Calculated properties

crystal & system & method & remark & initial-state In 1s core-level binding energy shift relative to the In average in the defect-free film [eV] & In 1s binding energy shift in the initial-state approximation, relative to the same atom without the defect [eV] \\
\hline
a-InGaO (In:Ga = 3:1) & In atom (with a share of the trapped electrons; neighbours O at 2.18, 2.23, 2.25, 2.26 and 2.34 Å; nearest metal In at 2.78 Å; 1.97 Å from the defect) at an O vacancy with one H 2.3 Å away (charge -1; as H on metal; the missing O was bonded to 3 In; the metals nearest to the vacant site are In at 1.3 Å, In at 2.0 Å, In at 2.5 Å, In at 3.7 Å and In at 3.8 Å) & r2SCAN & not checked against measurements; a learned potential made the glass; the structure isn't a minimum in HSE06; it may ionize in a larger cell; metals trap two of the electrons, and in HSE06 such forms are almost never as stable as charge +1; without the cell's charged background, about 0.2 eV higher per unit of positive charge; with the core hole its sign may differ & 0.22 & 0.38 \\
amorphous oxide with a metal composition of In:Ga:Zn = 3:1:1 & In atom (bonded to 5 O; to 6 O without the defect; 2.73 Å from the defect) at an O vacancy holding one H (charge +1; as H on metal; the missing O was bonded to 2 In and 2 Zn; nearest metals Zn at 1.7 Å, Zn at 1.8 Å, In at 2.5 Å, In at 2.7 Å and Zn at 3.6 Å) & r2SCAN & not checked against measurements; a learned potential made the glass; without the cell's charged background, about 0.2 eV higher per unit of positive charge; with the core hole its sign may differ & 0.34 & 0.26 \\
a-InZnO (In:Zn = 2:1) & In atom (with a share of the trapped electrons; neighbours O at 2.15, 2.25, 2.31 and 2.31 Å; nearest metal In at 2.77 Å; 2.65 Å from the defect) at interstitial H (charge -1; as a hydroxyl; nearest metals In at 2.5 Å, Zn at 2.5 Å, In at 2.6 Å, In at 2.7 Å and In at 3.0 Å) & r2SCAN & not checked against measurements; a learned potential made the glass; it may ionize in a larger cell; metals trap two of the electrons, and in HSE06 such forms are almost never as stable as charge +1; without the cell's charged background, about 0.2 eV higher per unit of positive charge; with the core hole its sign may differ & 0.56 & 0.26 \\
amorphous oxide with a metal composition of In:Ga:Zn = 10:1:1 & In atom (bonded to 5 O; to 6 O without the defect; 2.45 Å from the defect) at an O vacancy holding one H (charge +1; as H on metal; the missing O was bonded to 4 In; nearest metals In at 2.1 Å, In at 2.1 Å, In at 2.5 Å, In at 2.9 Å and Zn at 3.7 Å) & r2SCAN & not checked against measurements; a learned potential made the glass; without the cell's charged background, about 0.2 eV higher per unit of positive charge; with the core hole its sign may differ & 0.04 & 0.38 \\